Computed values

PET-OMat-S (machine-learned potential) gives GaAl₂P₃ [Cc] an energy relative to the ordered Imm2 structure of -0.008 meV atom⁻¹.

MACE-MPA-0 (machine-learned potential) gives Pb₂SrBaO₆ [Pmma] (Pmma configuration, 33% heteroatomic pairs) an energy relative to the ordered Imm2 structure of 2.921 meV atom⁻¹.

MS2 gives AlGa₂N₃ [Cm] (remark: doubtful: it includes the strain energy of another functional's geometry) an energy relative to the ordered Imm2 structure of 3.802 meV atom⁻¹.

PBE+D3 gives GaIn₂P₃ [Cm] (ordered variant in Cm) (remark: doubtful: it includes the strain energy of another functional's geometry) an energy relative to the ordered Imm2 structure of 5.698 meV atom⁻¹.

GGA-PBE gives Cd3SSe2 [Cc] an energy relative to the ordered Imm2 structure of -0.293 meV atom⁻¹.

PBE0 predicts that Zn₅S₃SeTe [C222] (remark: doubtful: it includes the strain energy of another functional's geometry) has an energy relative to the ordered Imm2 structure of -1.763 meV atom⁻¹.

rSCAN predicts that NbTaTiN₃ [C2/m] (remark: doubtful: it includes the strain energy of another functional's geometry) has an energy relative to the ordered Imm2 structure of 4.070 meV atom⁻¹.

PBE0 predicts that AlGaInP₃ [C222₁] (remark: doubtful: it includes the strain energy of another functional's geometry) has an energy relative to the ordered Imm2 structure of 0.546 meV atom⁻¹.

PW91 predicts that copper germanium selenide [Cc] (remark: doubtful: it includes the strain energy of another functional's geometry) has an energy relative to the ordered Imm2 structure of 1.608 meV atom⁻¹.

r2SCAN+rVV10 gives Al₂GaSb₃ [Cm] (remark: doubtful: it includes the strain energy of another functional's geometry) an energy relative to the ordered Imm2 structure of -0.174 meV atom⁻¹.

GGA-PBEsol predicts that SnSi₂Ge₃ [Cc] has an energy relative to the ordered Imm2 structure of -3.197 meV atom⁻¹.

GGA-PBEsol gives NbTaSb₂ [P1] (ordered variant in Cm) an energy relative to the ordered Imm2 structure of 0.268 meV atom⁻¹.

DFT-LDA predicts that Zn₂MgS₃ [Cc] has an energy relative to the ordered Imm2 structure of -0.398 meV atom⁻¹.

r2SCAN meta-GGA gives TaWTiC₃ [C2/c] (remark: doubtful: it includes the strain energy of another functional's geometry) an energy relative to the ordered Imm2 structure of -0.833 meV atom⁻¹.

optB88-vdW gives SnSr₆GeO₂ [Pmma] (Pmma configuration, 33% heteroatomic pairs) (remark: doubtful: it includes the strain energy of another functional's geometry) an energy relative to the ordered Imm2 structure of -1.285 meV atom⁻¹.

vdW-DF-C09 gives BST50 [Pmm2] (remark: doubtful: it includes the strain energy of another functional's geometry) an energy relative to the ordered Imm2 structure of -3.083 meV atom⁻¹.

DFT-LDA predicts that NbTaN₂ [C2] (remark: doubtful: it includes the strain energy of another functional's geometry) has an energy relative to the ordered Imm2 structure of -1.126 meV atom⁻¹.

DFT-LDA predicts that SnGe₂C₃ [Cc] (ordered variant in Cc) (remark: doubtful: it includes the strain energy of another functional's geometry) has an energy relative to the ordered Imm2 structure of -2.274 meV atom⁻¹.

PBE0 predicts that Al3P2As [Cm] (remark: doubtful: it includes the strain energy of another functional's geometry) has an energy relative to the ordered Imm2 structure of 1.801 meV atom⁻¹.

PET-OMAD-S (machine-learned potential) gives AlGa₂In₂N₅ [I4̄m2] an energy relative to the ordered Imm2 structure of 2.564 meV atom⁻¹.

PBEsol+D3(BJ) gives In2GaAs3 [Cc] an energy relative to the ordered Imm2 structure of -2.592 meV atom⁻¹.

RPBE predicts that VTiHfN₃ [C2/m] (remark: doubtful: it includes the strain energy of another functional's geometry) has an energy relative to the ordered Imm2 structure of 6.139 meV atom⁻¹.

DFT-LDA gives Al₂GaSc₂Sb₅ [P1] (Cm configuration, 42% heteroatomic pairs) (remark: doubtful: it includes the strain energy of another functional's geometry) an energy relative to the ordered Imm2 structure of 2.217 meV atom⁻¹.

GGA-PBEsol gives PbCd2S3 [Cc] (P1 order) an energy relative to the ordered Imm2 structure of -5.453 meV atom⁻¹.